Computed values

GGA-PBEsol gives Ba₃In₂O₆ in I4/mmm (ε_[100] = -0.75%, uniaxial) a directionally averaged hole effective mass (harmonic mean) of 0.941 mₑ, an elastic strain energy of 0.200 meV atom⁻¹ and a uniaxial stress (tension positive) of -0.421 GPa.
mBJ predicts that SnSi₂O₆ in C222 ((001) in-plane biaxial strain of +2.4%) (remark: doubtful) has a directionally averaged hole effective mass (harmonic mean) of 3.106 mₑ.
HSE06 hybrid DFT gives K₄Ag₃AuZr₂S₈ in C2 (ε_[001] = -0.8%, uniaxial) (remark: doubtful) a directionally averaged hole effective mass (harmonic mean) of 0.747 mₑ.
rev-vdW-DF2 predicts that COS in R3m ((101̄0) in-plane biaxial strain of -1%) (remark: doubtful) has a directionally averaged hole effective mass (harmonic mean) of 3.646 mₑ.